Simulation summary

[r²SCAN] Pt4Cu3Ga (#139): Bader volume averaged over Pt sites = 17.3 Å^3, Bader volume averaged over Cu sites = 10.1 Å^3, Bader volume averaged over Ga sites = 10.0 Å^3
[r²SCAN+rVV10] La6Sb2Te3Se (#12): Bader volume averaged over La sites = 24.5 Å^3, Bader volume averaged over Sb sites = 43.1 Å^3, Bader volume averaged over Te sites = 43.2 Å^3, Bader volume averaged over Se sites = 34.9 Å^3
[r²SCAN+rVV10] C13H18N2O5 (#4): Bader volume averaged over C sites = 8.0 Å^3, Bader volume averaged over H sites = 5.6 Å^3, Bader volume averaged over O sites = 16.1 Å^3, Bader volume averaged over N sites = 13.0 Å^3
[r²SCAN] BaSnSi2O6 (Cmcm): Bader volume averaged over Ba sites = 24.1 Å^3, Bader volume averaged over Sn sites = 25.5 Å^3, Bader volume averaged over Si sites = 2.8 Å^3, Bader volume averaged over O sites = 16.0 Å^3
[r²SCAN] Zr3Rh2AuZn3 (#189): Bader volume averaged over Zr sites = 14.2 Å^3, Bader volume averaged over Rh sites = 22.2 Å^3, Bader volume averaged over Au sites = 22.8 Å^3, Bader volume averaged over Zn sites = 14.9 Å^3
[r²SCAN] Sr2CaPt4Ge3 (#115): Bader volume averaged over Sr sites = 18.2 Å^3, Bader volume averaged over Ca sites = 12.7 Å^3, Bader volume averaged over Pt sites = 26.2 Å^3, Bader volume averaged over Ge sites = 18.5 Å^3
[r²SCAN] Mg4CuIn3 (#123): Bader volume averaged over Mg sites = 7.4 Å^3, Bader volume averaged over Cu sites = 28.9 Å^3, Bader volume averaged over In sites = 35.9 Å^3
[r²SCAN] half-Heusler TiRhBi: Bader volume averaged over Ti sites = 11.8 Å^3, Bader volume averaged over Rh sites = 22.4 Å^3, Bader volume averaged over Bi sites = 26.3 Å^3
[r²SCAN] YZr3N4 (#221): Bader volume averaged over Y sites = 11.7 Å^3, Bader volume averaged over Zr sites = 11.9 Å^3, Bader volume averaged over N sites = 13.3 Å^3
[r²SCAN] Sr2LaIrO6 (C2/m): Bader volume averaged over Sr sites = 17.4 Å^3, Bader volume averaged over La sites = 17.8 Å^3, Bader volume averaged over Ir sites = 11.3 Å^3, Bader volume averaged over O sites = 14.1 Å^3
[r²SCAN] Zr2CuAl2 (C2/m): Bader volume averaged over Zr sites = 16.9 Å^3, Bader volume averaged over Cu sites = 22.6 Å^3, Bader volume averaged over Al sites = 16.9 Å^3
[r²SCAN+rVV10] ZrTe2At2 (#2): Bader volume averaged over Zr sites = 15.3 Å^3, Bader volume averaged over Te sites = 38.7 Å^3, Bader volume averaged over At sites = 46.5 Å^3
[r²SCAN] V2Pd4Au3 (#12): Bader volume averaged over V sites = 10.7 Å^3, Bader volume averaged over Pd sites = 16.1 Å^3, Bader volume averaged over Au sites = 18.1 Å^3
[r²SCAN] WMo (#74): Bader volume averaged over W sites = 16.5 Å^3, Bader volume averaged over Mo sites = 15.1 Å^3
[r²SCAN+U] TlMnMoF6 (#163): Bader volume averaged over Tl sites = 32.2 Å^3, Bader volume averaged over Mn sites = 10.4 Å^3, Bader volume averaged over Mo sites = 13.3 Å^3, Bader volume averaged over F sites = 16.4 Å^3
[r²SCAN+rVV10] Y8Sn3SbTe4 (#166): Bader volume averaged over Y sites = 17.2 Å^3, Bader volume averaged over Sn sites = 42.2 Å^3, Bader volume averaged over Sb sites = 42.1 Å^3, Bader volume averaged over Te sites = 42.3 Å^3
[r²SCAN+rVV10] CsTl2AtF2 (#11): Bader volume averaged over Cs sites = 34.9 Å^3, Bader volume averaged over Tl sites = 31.6 Å^3, Bader volume averaged over At sites = 54.5 Å^3, Bader volume averaged over F sites = 15.6 Å^3
[r²SCAN] Ba2Pd2Ga (Immm): Bader volume averaged over Ba sites = 28.4 Å^3, Bader volume averaged over Pd sites = 26.6 Å^3, Bader volume averaged over Ga sites = 24.4 Å^3
[r²SCAN+rVV10] Cs2Ag2ZrS4 (#21): Bader volume averaged over Cs sites = 36.5 Å^3, Bader volume averaged over Ag sites = 22.2 Å^3, Bader volume averaged over Zr sites = 13.8 Å^3, Bader volume averaged over S sites = 31.5 Å^3
[r²SCAN+rVV10] Sr2Au2SbP (#187): Bader volume averaged over Sr sites = 18.9 Å^3, Bader volume averaged over Au sites = 28.2 Å^3, Bader volume averaged over Sb sites = 31.1 Å^3, Bader volume averaged over P sites = 27.0 Å^3
[r²SCAN] Fe3IrSi4 (#146): Bader volume averaged over Fe sites = 10.7 Å^3, Bader volume averaged over Ir sites = 19.1 Å^3, Bader volume averaged over Si sites = 10.6 Å^3
[r²SCAN] Y4PdSn8 (#25): Bader volume averaged over Y sites = 17.4 Å^3, Bader volume averaged over Pd sites = 23.1 Å^3, Bader volume averaged over Sn sites = 30.0 Å^3
[r²SCAN] HoMg2 (#194): Bader volume averaged over Ho sites = 26.0 Å^3, Bader volume averaged over Mg sites = 20.2 Å^3
[r²SCAN+U] CaCoSi4O10 (#68): Bader volume averaged over Ca sites = 12.1 Å^3, Bader volume averaged over Co sites = 13.7 Å^3, Bader volume averaged over Si sites = 2.7 Å^3, Bader volume averaged over O sites = 16.8 Å^3
[r²SCAN] TiCo2Cu (#225): Bader volume averaged over Ti sites = 9.4 Å^3, Bader volume averaged over Co sites = 13.4 Å^3, Bader volume averaged over Cu sites = 12.4 Å^3
[r²SCAN] Ba2LaBiO6 (#14): Bader volume averaged over Ba sites = 24.3 Å^3, Bader volume averaged over La sites = 17.8 Å^3, Bader volume averaged over Bi sites = 12.4 Å^3, Bader volume averaged over O sites = 15.3 Å^3
[r²SCAN] CsGaCr2O8 (#12): Bader volume averaged over Cs sites = 35.5 Å^3, Bader volume averaged over Ga sites = 6.8 Å^3, Bader volume averaged over Cr sites = 7.3 Å^3, Bader volume averaged over O sites = 16.4 Å^3
[r²SCAN] La3Co2Al3 (C2/m): Bader volume averaged over La sites = 23.7 Å^3, Bader volume averaged over Co sites = 21.3 Å^3, Bader volume averaged over Al sites = 21.5 Å^3
[r²SCAN] Y2CuAl3 (#156): Bader volume averaged over Y sites = 16.5 Å^3, Bader volume averaged over Cu sites = 23.4 Å^3, Bader volume averaged over Al sites = 22.4 Å^3
[r²SCAN+rVV10] CuTaNbS4 (#156): Bader volume averaged over Cu sites = 12.7 Å^3, Bader volume averaged over Ta sites = 12.9 Å^3, Bader volume averaged over Nb sites = 13.1 Å^3, Bader volume averaged over S sites = 21.2 Å^3
[r²SCAN] Ag3OsBr2F6 (#12): Bader volume averaged over Ag sites = 21.8 Å^3, Bader volume averaged over Os sites = 10.6 Å^3, Bader volume averaged over Br sites = 31.5 Å^3, Bader volume averaged over F sites = 14.2 Å^3
[r²SCAN] MgAg7Zn4 (#2): Bader volume averaged over Mg sites = 6.0 Å^3, Bader volume averaged over Ag sites = 18.9 Å^3, Bader volume averaged over Zn sites = 14.2 Å^3